First-principles data

1. fluorinated rutile GeO2(110), with 5.6 terminal F and 5.6 bridging F per nm², recoil ejection of Ge from the surface, kick along the outward normal to the Ge atom, which has 4 Ge-O and 2 Ge-F bonds to the surface and lies 1.96 Å below the highest atom, 1.07 nm² cell at 0 K, one trajectory after a recoil of 17.16 eV, the departing fragment being the kicked atoms with any ligands that hung on them, less any that have broken away: r²SCAN molecular dynamics magnetization inside the outgoing fragment's atomic spheres at 94.39 fs 0.16 μB, magnetization inside the outgoing fragment's atomic spheres at 111.81 fs 0.00 μB, magnetization inside the outgoing fragment's atomic spheres at 129.59 fs 0.00 μB
2. rhodium interstitial in amorphous GeSe$_{2}$, mean of per-cell minimum-energy sites: r²SCAN+rVV10 on r²SCAN geometries (remark: not checked against measurements; a learned potential made the glass; the guest binds to a flaw of the glass in some cells; a charge between them is left out, as it didn't stay on the guest; inside a band) (3+/+) charge transition level above the VBM -0.82 eV